Simulation summary

* ordered ZrSi0.25Ge1.75 (space group #8): DFT (r2SCAN) bulk elastic modulus 118 GPa
* Y3FeAg (space group P21/m): DFT (PBEsol) bulk elastic modulus 62 GPa
* Si3Ge2C3 (space group #5): DFT (PBEsol) bulk elastic modulus 158 GPa
* ordered W0.5Mo0.5Ge (space group #187): DFT (PBEsol) bulk elastic modulus 205 GPa
* CoPdNi4 (space group #65): DFT (PBEsol) bulk elastic modulus 224 GPa
* SrPo (strontium polonide) (space group #225): DFT (PBEsol) bulk elastic modulus 32 GPa
* Rb2SrSn2S4 (space group #12): PET-OMAD-S (machine-learned potential) bulk elastic modulus 23 GPa
* InHf3Zr2N4 (space group #8): PET-MAD-S 1.6 (machine-learned potential) bulk elastic modulus 172 GPa
* AgBS2 (space group #161): DFT (PBEsol) bulk elastic modulus 33 GPa
* In5SnSb2AsTe (space group #1): PET-OMat-S (machine-learned potential) bulk elastic modulus 37 GPa
* Zn4Te3Se (space group R-3m): rVV10 bulk elastic modulus 27 GPa
* SrSbAsO6 (space group #149): MACE-MPA-0 (machine-learned potential) bulk elastic modulus 102 GPa
* Sc5Si2Te2 (space group Cmce): PET-OMat-S (machine-learned potential) bulk elastic modulus 70 GPa
* Cs2RbK2LiBi2 (space group #160): MACE-MPA-0 (machine-learned potential) bulk elastic modulus 12 GPa
* NaLi2Lu3Rh3Sb3 (space group #44): DFT (r2SCAN) bulk elastic modulus 105 GPa
* AlGa3NPAs2 (space group #8): PET-MAD-S 1.6 (machine-learned potential) bulk elastic modulus 87 GPa
* Rb3SF (space group Pm-3m): hybrid DFT (HSE06) bulk elastic modulus 22 GPa
* NiAgCu2Al6 (space group #156): DFT (PBEsol) bulk elastic modulus 117 GPa
* Zn3SSeTe (space group #44): Stillinger-Weber (force field) bulk elastic modulus 86 GPa
* Al2Ga2PAs2Sb (space group #1): GFN1-xTB (tight binding) bulk elastic modulus 64 GPa
* Cr4Fe (space group #12): MACE-MPA-0 (machine-learned potential) bulk elastic modulus 203 GPa
* ordered Hf0.8Zr0.2Co (space group #123): DFT (PBEsol) bulk elastic modulus 152 GPa
* Hf4SbAs2P (space group #187): DFT (PBEsol) bulk elastic modulus 133 GPa
* V4AuCuC2 (space group #187): DFT (PBEsol) bulk elastic modulus 202 GPa
* Ta2RuNiSn2 (space group #122): HSE12s bulk elastic modulus 180 GPa
* ordered Hf0.5Zr1.5S3 (space group #12): SevenNet-l3i5 (machine-learned potential) bulk elastic modulus 72 GPa
* Mn8Ga3Ge (space group #38): DFT (PBEsol) bulk elastic modulus 166 GPa
* V6CrOs5 (space group #71): DFT (r2SCAN) bulk elastic modulus 301 GPa
* WMoCr (space group #129): DFT (PBEsol) bulk elastic modulus 289 GPa
* Cs2TlMnCl6 (space group #225): DFT (r2SCAN) bulk elastic modulus 24 GPa
* Ta5Fe (space group #12): PET-OMat-S (machine-learned potential) bulk elastic modulus 193 GPa
* Ti3GaN (space group #127): PET-OMat-S (machine-learned potential) bulk elastic modulus 157 GPa